Compound	Symmetry	System	Method	Remark	Result	measured
cubic ZrFe4Au	F-43m, #216	-1% biaxial strain in the (001) plane	MACE-MPA-0 (machine-learned potential)	without LO-TO splitting	highest zone-center phonon 225 cm-1	-
tetragonal PtNi2Ga	P4/mmm, #123	-	HSE06 hybrid DFT	without LO-TO splitting	highest zone-center phonon 238 cm-1	-
tetragonal TiAlN2	P4/mmm, #123	-	r2SCAN meta-GGA	-	density of states within about 0.4 eV of the Fermi level 0.267 states/eV per atom; shear modulus (Hill average) 197.4 GPa; Young's modulus (Hill average) 479.2 GPa; highest zone-centre vibration of the computed cell 653.5 cm⁻¹; energy of mixing from AlN and TiN in the Fm-3m structure 186.4 meV/atom; Poisson's ratio (Hill average) 0.214	Ti0.5Al0.5N (alloy): Young's modulus 450 GPa (film, sputtered coating, approximate value, residual stress -1.5 GPa)
LiYPtSi	F-43m	-	GGA-PBEsol	-	static dielectric constant 25.7	-
orthorhombic RbMgAuSe2	Cmme, #67	-	r2SCAN meta-GGA	doubtful	hole mass (harmonic mean over directions) 0.601 m_e	-
tetragonal Cs4TlCl5	I4, #79	-1.2% uniaxial strain along [100]	r2SCAN+SOC	-	energy relative to the unstrained cell 0.351 meV/atom; uniaxial stress, positive in tension -0.226 GPa	-
hexagonal CsAgSe	P6_3/mmc, #194	-	BEEF-vdW	-	electron effective mass 0.07 m_e	-
YSbV2O8	P2	-	AK13	doubtful	electron effective mass 5.22 m_e	-
Fr2NaGaF6	Fm-3m	-	r2SCAN+D4+SOC	-	formation energy -3.04 eV/atom	-
TiVSi	P4/nmm	-1% uniaxial strain along [100]	N12	-	density of states within about 0.2 eV of the Fermi level 0.544 states/eV per atom; energy relative to the unstrained cell 0.000 meV/atom; uniaxial stress, positive in tension 0.007 GPa	-
Sr2CP2ClBr	Cm	-	r2SCAN meta-GGA	doubtful	electron effective mass 3.42 m_e	-
monoclinic Na2ScSbS4	P2/m, #10	-	MACE-MPA-0 (machine-learned potential)	-	lowest optical phonon at the zone centre (negative if imaginary) 73.70 cm⁻¹	-
hexagonal ordered SrGa1.5Al0.5	P-6m2, #187	-	r2SCAN-L	doubtful	density of states within about 0.2 eV of the Fermi level 0.411 states/eV per atom	-
BaGeS2	Pm	-	r2SCAN meta-GGA	-	calculated smallest direct gap 1.278 eV	-
Mg2Hg4Se3S3	P1	-	PET-OMAD-S (machine-learned potential)	-	shear modulus (Hill average) 14.04 GPa; Young's modulus (Hill average) 38.67 GPa; highest zone-centre vibration of the computed cell 346.3 cm⁻¹; energy of mixing from MgHg2S3 and MgHg2Se3 in the Cmc21 structure -5.724 meV/atom; Poisson's ratio (Hill average) 0.377; longitudinal speed of sound in a polycrystal 3.361 km/s	-
tetragonal MgNiIn	I4mm, #107	-	DFT-LDA	-	density of states within about 0.2 eV of the Fermi level 0.392 states/eV per atom; mean Fermi velocity 6.500 10⁵ m/s	-
orthorhombic Ca2ZnNi2	Immm, #71	-	GGA-PBEsol	-	lowest optical phonon at the zone centre (negative if imaginary) 122.7 cm⁻¹	-
monoclinic BaSr2NiO4	C2/c, #15	-	GGA-PBEsol	-	lattice constant a 11.48 Å; lattice constant b 7.549 Å; lattice constant c 6.709 Å; density 5.641 g/cm³; mean distance to the nearest neighbour 2.195 Å; β of the conventional cell 118.2 °	-
trigonal ordered Mg1.5Zn0.5SiO4	P-3m1, #164	-	GGA-PBEsol	-	shear modulus (Hill average) 50.64 GPa; Young's modulus (Hill average) 134.0 GPa; elastic constant C11 167.1 GPa; elastic constant C12 106.8 GPa; elastic constant C13 68.46 GPa	-
tetragonal LaCoNiP2	I-4m2, #119	-1% biaxial strain in the (001) plane	PET-OMat-S (machine-learned potential)	-	volume 16.0 Å³/atom	-
BiPO2F6	P-1	on the lattice of SbPO2F6	HSE06+D3(BJ)	-	lowest optical phonon at the zone centre (negative if imaginary) 29.57 cm⁻¹	-
KScO2	P63/mmc	-	DFT-LDA	-	volume 12.9 Å³/atom	-
monoclinic ordered In0.75Al0.25Sb	Pm, #6	-	GGA-PBEsol	without LO-TO splitting	highest zone-center phonon 295 cm-1	-
rhombohedral KMg2Cd2Bi3	R-3m, #166	-	GGA-PBEsol	-	lowest optical phonon at the zone centre (negative if imaginary) 25.28 cm⁻¹	-